Calculated properties

Ba3PoO6 (P21/c) by r2SCAN => n(Ba 5p) per atom summed over filled states 5.9, VBM-referenced center of mass of the occupied Ba 5p partial DOS -10.53 eV, n(Po 6p) per atom summed over filled states 1.3, VBM-referenced center of mass of the occupied Po 6p partial DOS -3.88 eV, n(O 2p) per atom summed over filled states 5.2, VBM-referenced center of mass of the occupied O 2p partial DOS -1.34 eV
Nb8BaO14 (Pbam) by r2SCAN => elastic constant C11 252 GPa, elastic constant C12 136 GPa, elastic constant C13 117 GPa, elastic constant C22 357 GPa, elastic constant C23 132 GPa, elastic constant C33 378 GPa
Ta2Fe4O9 (Cc) by r²SCAN+U shifted to the HSE06 gap => nc(589 nm) 2.16, refractive index along the a axis at 589 nm 2.24, nb(589 nm) 2.25
Ni2Co3La8 (C2/m) by r2SCAN => worst-axis ρ0λ 33.5 ×10⁻¹⁶ Ω m²
IrLa5Ge2 (Pnma) by r2SCAN => calculated energy band gap 0.0 eV
TaNbW4Mo2 (P-4m2) by r2SCAN => density of states at the Fermi level with spin-orbit coupling 0.43 per eV per atom
Zn3Pt4Y2 (Cmce) by r2SCAN => ε2^inter(0.5 eV) 95, ε2^inter(0.75 eV) 70, ε2^inter(1 eV) 45, ε2^inter(1.25 eV) 28, ε2^inter(1.5 eV) 24, ε2^inter(2 eV) 18
IrNi5Co2 (Immm) by r2SCAN => dNN(Co–Ni) 2.34 Å, distance between nearest iridium atoms 2.49 Å
Pd6CoMn (P4/mmm) by r2SCAN => calculated energy band gap 0.0 eV
Au3Ba2Sb (Fmmm) by r2SCAN => n(Ba 5p) per atom summed over filled states 6.0, barycentre of the filled part of the Ba 5p band referenced to the Fermi energy -13.92 eV, n(Au 5d) per atom summed over filled states 9.8, barycentre of the filled part of the Au 5d band referenced to the Fermi energy -4.41 eV, n(Sb 5s) per atom summed over filled states 1.8, barycentre of the filled part of the Sb 5s band referenced to the Fermi energy -9.23 eV
In3Sc4 (R-3) by r2SCAN => density of states at the Fermi energy 0.81 per eV per atom
Fe3MnN4 (I-42m) by r2SCAN => cell volume per atom 11 A^3/atom